formula  space group  system  method  remark  result
In7Pt3  #229  Ga on the In site (Ga_In) (7-fold site), 3.57% Ga-doped  optB88-vdW  -  mean density of states in a window of roughly ±0.4 eV centred on EF 0.276 states/eV per atom
TiZrNO  #160  -  LDA  -  mean density of states in a window of roughly ±0.4 eV centred on EF 0.422 states/eV per atom
NiSbS  #198  neutral S on the Sb site (S_Sb), 24-atom host supercell  r²SCAN  -  mean density of states in a window of roughly ±0.4 eV centred on EF 0.492 states/eV per atom
NiCoB  #46  -  r²SCAN  -  mean density of states in a window of roughly ±0.4 eV centred on EF 0.748 states/eV per atom; spin polarization near EF -53.98 %; largest on-site spin moment 1.327 μB
ReMoS2Se2  #1  neutral Mo self-interstitial (Mo_i), 24-atom host supercell  r²SCAN  doubtful: the cells may differ in a second way, such as a distortion that only some of them made, so their differences needn't come from the stated change  mean density of states in a window of roughly ±0.4 eV centred on EF 0.419 states/eV per atom
InGaTe2  R-3m  Pd substituting for In, 1 in 7  optB88-vdW  -  mean density of states in a window of roughly ±0.4 eV centred on EF 0.360 states/eV per atom
Al6Ag  #12  neutral Ag vacancy defect (Vac_Ag), 28-atom host supercell  PBEsol  -  mean density of states in a window of roughly ±0.4 eV centred on EF 0.415 states/eV per atom
PdSe2  Pa-3  Cu substituting for Pd, 1 in 8  PBEsol  -  mean density of states in a window of roughly ±0.4 eV centred on EF 0.561 states/eV per atom
MoSi2-type ZnTi2  -  neutral Ti vacancy defect (Vac_Ti), 27-atom host supercell  PBEsol  -  mean density of states in a window of roughly ±0.4 eV centred on EF 0.979 states/eV per atom
CuAgAs2S2  #31  neutral Cu on the Ag site (Cu_Ag), 24-atom host supercell  PBE  -  mean density of states in a window of roughly ±0.4 eV centred on EF 0.097 states/eV per atom
Sc2BC2  #69  -  r²SCAN  -  mean density of states in a window of roughly ±0.4 eV centred on EF 0.341 states/eV per atom
FeLiP  #129  Sb on the P site (Sb_P), 25% Sb-doped  AM05  -  mean density of states in a window of roughly ±0.4 eV centred on EF 0.567 states/eV per atom
AlGaNAs  #156  -  PBEsol  -  mean density of states in a window of roughly ±0.4 eV centred on EF 0.120 states/eV per atom
Mo2WNbS8  #156  neutral Mo vacancy defect (Vac_Mo) (site 1 of 2), 36-atom host supercell  GFN1-xTB (tight binding)  -  mean density of states in a window of roughly ±0.4 eV centred on EF 0.483 states/eV per atom
TiN  -  -  PBE  -  mean density of states in a window of roughly ±0.4 eV centred on EF 0.381 states/eV per atom
WNbSe4  #187  neutral Se on the W site (Se_W), 24-atom supercell at -2.4% (0001) epitaxial strain  PBE+D3(BJ)  -  mean density of states in a window of roughly ±0.4 eV centred on EF 0.580 states/eV per atom
Pd8PI  #81  -  LDA  -  mean density of states in a window of roughly ±0.4 eV centred on EF 0.539 states/eV per atom
Ti4Ge3Si5  #5  -  AM05  -  mean density of states in a window of roughly ±0.4 eV centred on EF 0.371 states/eV per atom
LaAu3SiAl  #10  -  PBEsol  -  mean density of states in a window of roughly ±0.4 eV centred on EF 0.373 states/eV per atom
ZrHfH4  #12  F on the H site (F_H) (6-fold site), 25% F-doped  LDA (VWN)  doubtful: the average over energy may be far from the value at the Fermi level itself, and can even change the other way  mean density of states in a window of roughly ±0.4 eV centred on EF 0.239 states/eV per atom
Al2Ti5C3  #166  Pb on the Al site (Pb_Al), 25% Pb-doped  LAK  -  mean density of states in a window of roughly ±0.4 eV centred on EF 0.316 states/eV per atom
C15 Ir2La  -  -  PBEsol  -  mean density of states in a window of roughly ±0.4 eV centred on EF 0.691 states/eV per atom
Si3C2  #166  neutral C vacancy defect (Vac_C) (site 2 of 2), 40-atom host supercell  r²SCAN+rVV10  -  mean density of states in a window of roughly ±0.4 eV centred on EF 0.189 states/eV per atom
C15 Mo2Zr  -  -  SCAN  -  mean density of states in a window of roughly ±0.4 eV centred on EF 0.593 states/eV per atom
TaWS2Se2  P-6m2  neutral Li interstitial, 24-atom cell  vdW-DF-C09  -  mean density of states in a window of roughly ±0.4 eV centred on EF 0.319 states/eV per atom
TaMoN2  P-3m1  -  RPBE  -  mean density of states in a window of roughly ±0.4 eV centred on EF 0.392 states/eV per atom
WGeSi  #107  -  AM05  -  mean density of states in a window of roughly ±0.4 eV centred on EF 0.191 states/eV per atom
SnInAg6  #25  Hg on the In site (Hg_In), 1 in every 4 substituted  r²SCAN+rVV10  -  mean density of states in a window of roughly ±0.4 eV centred on EF 0.279 states/eV per atom
WTaS3Se  #156  -  LDA  doubtful  mean density of states in a window of roughly ±0.4 eV centred on EF 0.344 states/eV per atom
beta-TiBr3  -  Sn on the Ti site (Sn_Ti), 1 in every 6 substituted  SCAN  -  mean density of states in a window of roughly ±0.4 eV centred on EF 0.316 states/eV per atom; spin polarization near EF 31.52 %; total spin moment ms of the cell 0.285 μB; largest on-site spin moment 0.308 μB
Si2CGe  #1  As on the Ge site (As_Ge) (site 3 of 3), 1 in every 6 substituted  PW91  -  mean density of states in a window of roughly ±0.4 eV centred on EF 0.221 states/eV per atom
A15 PbNb3  #223  -  revPBE  doubtful  mean density of states in a window of roughly ±0.4 eV centred on EF 1.069 states/eV per atom